Calculated properties

compound  symmetry  system  functional  computed bandgap [eV]
Ni5Au  P4/mmm  -  PBEsol+SOC  0.00
V2NiSi2  P4/mbm, tetragonal  in the Ti2NiSi2 lattice  DFT (LDA)  0.00